Calculated properties

Task: estimate the r²SCAN + spin-orbit coupling result for mobile holes (h⁺) in WTa2Ba4O12 in R3m (remark: The holes are so heavy that they may hop rather than move in bands, which the calculation assumes).
Answer: S (300 K, doping 1e+18 cm⁻³) 789 μV/K, S (300 K, doping 1e+19 cm⁻³) 591 μV/K, S (300 K, doping 1e+20 cm⁻³) 393 μV/K and S (300 K, doping 1e+21 cm⁻³) 198 μV/K

Q: What does r2SCAN give for TaTi3N4 in Pm-3m (temperature: 600 K) (remark: metallic, and in good metals electrons carry most of the heat; by r2SCAN, their part is 31 W/(m K) at 300 K; the lattice part leaves out scattering by electrons, so may be too high)?
A: The κL is 11 W m⁻¹ K⁻¹, the κ_lat without phonon-isotope scattering is 11 W m⁻¹ K⁻¹, the phonon thermal conductivity κph in grains of size 100 nm is 6.9 W m⁻¹ K⁻¹, the lattice heat diffusivity is 2.8 mm²/s, the volumetric heat capacity at constant volume is 3.91 MJ/(m³ K) and the heat-capacity-weighted mean anharmonic linewidth relative to frequency (%) is 2.0.

Q: What does r²SCAN+U give for BaMn(PO4)2 in P-3 (at 600 K)?
A: The median mean free path (MFP) of heat-conducting phonons is 4.2 nm, the median group velocity of heat-carrying phonons is 2.9 km s⁻¹ and the median phonon lifetime (heat-carrying modes) is 1.6 ps.

Task: estimate the r²SCAN+rVV10 and r²SCAN result for AlInZnSe4 in I-4.
Answer: second-order elastic constant C11 62.8 GPa, second-order elastic constant C12 38.7 GPa, second-order elastic constant C13 31.6 GPa, second-order elastic constant C33 61.9 GPa, second-order elastic constant C44 30.3 GPa and second-order elastic constant C66 38.6 GPa